Calculated properties

We ran PET-OMat-S (machine-learned potential) on a neutral vacancy on the Sn sublattice (4-fold site) in Ba2ScPd4Sn3 in P-4m2 (30-atom cell, μ_i = μ_i(pure element)) and found that its defect formation energy is 2.8 eV. We ran r2SCAN on a neutral vacancy on the Pd sublattice (site 2 of 4) in YNb2Pd9 in P4/mmm (24-atom cell, μ_i = μ_i(pure element)) and found that its defect formation energy is 2.0 eV. When a neutral vacancy on the Ni sublattice in Ti2CoNi2Si10 in R-3m (45-atom cell, μ_i = μ_i(pure element)) is calculated with r2SCAN, the defect formation energy is 2.6 eV. When neutral antisite Ac on the Y sublattice in Na2AcYSe4 in P2/m (32-atom cell, μ_i = μ_i(pure element)) is calculated with HSE06 (remark: doubtful: it includes the strain energy of another functional's geometry), the defect formation energy is -0.1 eV. When a neutral vacancy on the Si sublattice in ZrSiC2 in P3m1 (36-atom cell, μ_i = μ_i(pure element)) is calculated with HSE06 (remark: doubtful: it includes the strain energy of another functional's geometry), the defect formation energy is 7.1 eV. When neutral antisite K on the Cs sublattice in Cs2K2CdP2 in R-3m (49-atom cell, μ_i = μ_i(pure element)) is calculated with PBEsol, the defect formation energy is 0.1 eV. When a neutral C vacancy in HfWRuC in P-6m2 (32-atom cell, from the pure elements) is calculated with r2SCAN, the defect formation energy is 2.0 eV. We ran HSE06 on the neutral H self-interstitial in SrBeAsH in P3m1 (36-atom cell, μ_i = μ_i(pure element)) (remark: doubtful: it includes the strain energy of another functional's geometry) and found that its defect formation energy is 1.8 eV.